First-principles data

Within TASK, a near-interface oxygen vacancy in the Al2O3/As-terminated In0.5Ga0.5As(001) stack (1.0 Å into the amorphous Al2O3 from interface 1, the upper As-terminated (001) face of In0.5Ga0.5As against Al2O3) (remark: one site in one model; shallow levels aren't counted; includes a wider rearrangement of the stack) is found to have a thermodynamically stable charge state for all Fermi levels in the In0.5Ga0.5As gap of 0.00 e.